First-principles data

PBEsol ΔSCF on r2SCAN+rVV10 geometries gives a surface W atom (bonded to 10 W, and to Cl of the adsorbate; level with the adsorbate-free surface's top heavy atom; one of 6 alike) beside reacted SOCl2 (split into S (on W), O (on W) and 2 × Cl (on W)) on adsorbate-free W(110) (coverage = 0.88/nm2) (remark: its lab check passed, but had no case like this; other products may be lower) a BE(W 4f7/2) relative to the Fermi edge with single-line experimental calibration of 31.24 eV and an E_B(W 4f7/2) − E_B(substrate W 4f7/2) of -0.16 eV.
PBEsol on HSE06 geometries predicts that substitutional cobalt on the silicon site in disilicon dinitride oxide (Cmc21, #36) (charge 0, spin 5/2, about C1 symmetry, nucleus: Si with 1 O at 1.62 Å and 3 N at 1.71 to 1.73 Å, 2.98 Å from the atom with the most spin) (remark: the isotropic part lacks core polarization) has a ²⁹Si a_iso of -2.98 MHz and an axial spin-dipolar term b of the ²⁹Si A-tensor (A∥ = a_iso + 2b) of -0.71 MHz.
PBEsol ΔSCF on r2SCAN+rVV10 geometries gives a C atom (bonded to 3 H and In; one of 2 alike) of intact adsorbed (3-dimethylaminopropyl)dimethylindium on bare Cu(111) (coverage 1.14 per nm²) (remark: not checked against measurements; partly dissociated, with a bond stretched by over 18%; at best metastable, as a reacted form is lower) a core-level C 1s binding-energy shift (relative to C bonded to 3 H and In in gaseous InMe2(dmp), after adding the adsorbate-free surface's work function) of -1.12 eV.
PBEsol gives the band of the antisymmetric deformation of CH3 bonded to Si (mixed with the antisymmetric deformation of CH3 bonded to N; umbrella of CH3 bonded to N; 7 modes per cell) at the reacting site after the step SiMe3(NMe2) → SiMe3* + NMe2* on bare GaAs(110) (1.4 nm² cell) (remark: not checked against measurements; the product may have lower forms; rough, from few k-points) an IR intensity per cell summed over both in-plane directions of 120 km/mol.
B2GP-PLYP-D3(BJ)//ωB97X-D3(BJ) gives the gas-phase ion-pair formation e⁻ + Ni(vtms)(CO)3 → Ni(vtms)(CO)2⁻ + CO⁺ + e⁻ (vtms: vinyltrimethylsilane) (remark: not checked against measurements; the double hybrid and the other functionals disagree) a thermochemical onset at 0 K of 14.99 eV.
HSE06 gives interstitial O2 in amorphous In-Zn-O (In:Zn = 1:1) (at a site beside a void where it rests at charge 0 as a triplet O2 molecule, with O bonded to no metal, and O bonded to In at 2.41 Å, In at 2.62 Å) (remark: a learned potential made the glass; not checked against measurements, and a related check on crystals missed; one site in one model) a trap depth E_c − E_t (0/-2) of 0.40 eV, a trap depth E_c − E_t (0/-1) of 0.84 eV and a trap depth E_c − E_t (-1/-2) of -0.05 eV.
LC-ωPBE-D3(BJ)/SMD//B3LYP-D4 predicts that the aqueous PAA + HF oxidation of the Si–Ge bond of SiH3–GeH3, a SiGe cluster model (one-step oxidation by 1 molar preassociated etchant with 3 added explicit waters) (remark: this method missed its lab check; ωB97M-V's barriers for Ge and SiGe are far above those from measured etch rates) has a Gibbs free energy of activation ΔG‡ at 25 °C for the greatest climb from the reactants or any previously reached minimum of 136.7 kJ/mol and a common logarithm of the transition-state theory (TST) rate per bond per second with 1 molar pre-associated etchant at 25 °C of -11.2.
HSE06 predicts that substitutional nitrogen on the oxygen site paired with substitutional aluminum on the hafnium site in ordered Hf0.5Zr0.5O2 (Pc, #7) (polar orthorhombic phase, Hf and Zr in alternate (001) planes, charge -1, spin 1/2, on the O site with 2 Hf and 1 Zr at a mean 2.11 Å, about C1 symmetry, nucleus: O with 2 Zr at 2.04 to 2.14 Å and 1 Hf at 2.13 Å, 2.89 Å from the atom with the most spin) (remark: this charge is never the stable one) has an atomic p spin population ρ_p (PAW sphere) of 0.015 electrons.